| Formula | Space group | Case | Method | Result |
|---|---|---|---|---|
| B2 Ba1 Co2 | I4/mmm, #139 | - | r2SCAN meta-GGA | calculated Eg 0.00 eV |
| Cd3 Mg1 Te4 | P4̄3m, #215 | H interstitial | r²SCAN+rVV10, against HSE06's band edges | donor energy level below the bottom of the conduction band 0.86 eV; defect acceptor level above the valence band edge 1.14 eV; min(ET − EV, EC − ET) for the deepest defect level 0.86 eV; defect formation energy of interstitial hydrogen in the +1 charge state for EF at the top of the valence band 1.07 eV |
| Mn9 N17 Zn9 | P3m1, #156 | - | r2SCAN meta-GGA | mass density 6.22 g/cm^3; decomposition energy (negative if stable) 46 meV/atom; atomisation energy per atom 3.80 eV per atom |
| ReFeP | Pnma | (210) surface, no spin | r2SCAN meta-GGA | surface energy γ 2.41 J m⁻² |
| Mg12 Tc1 Te16 Zn3 | I4̄3m, #217 | - | r²SCANh | mean atomic volume 32.8 A^3/atom |
| Cs2 Ge2 O7 Si1 | Pmn2₁, #31 | - | HSE06 hybrid DFT | calculated min. direct gap 4.89 eV |
| Si1 Zr2(111) slab | I4/mcm, #140 | - | r²SCAN+rVV10 | surface energy γ 2.42 J m⁻² |
| Al2 Ge2 O7 | P2₁/c, #14 | - | r2SCAN meta-GGA | calculated Eg 4.28 eV |
| Mo2 N4 Sc1 | Pnnm, #58 | - | r2SCAN meta-GGA | shear elastic modulus 144 GPa; Young's modulus E 358 GPa |
| NaSr2Ta5O10 | P21/m | - | r2SCAN meta-GGA | mean atomic volume 12.9 A^3/atom |
| Ba2 O6 Sn1 Ti1 | Fm3̄m, #225 | - | HSE06 hybrid DFT | calculated min. direct gap 4.63 eV; calculated band gap with SOC 4.57 eV; mass density 6.72 g/cm^3; decomposition energy (negative if stable) -1 meV/atom |
| Al1 As2 Cu5 Pt1 Rb1 | P3m1, #156 | - | r2SCAN meta-GGA | shear elastic modulus 21 GPa; Young's modulus E 58 GPa |
| B8 Hf2 In5 O24 Tl1 | R3̄, #148 | - | r2SCAN meta-GGA | shear elastic modulus 53 GPa; Young's modulus E 139 GPa |
| Br3 F5 Pt2 | P2/c, #13 | - | HSE06 hybrid DFT | calculated Eg 2.35 eV |
| Al1 O6 Sn1 Ta1 | P4₂nm, #102 | - | HSE06 hybrid DFT | calculated min. direct gap 3.95 eV; calculated band gap with SOC 3.96 eV |
| C1 S7 Si1 Tl6(112̄0) slab | R3, #146 | - | r²SCAN+rVV10 | surface energy γ 0.26 J m⁻² |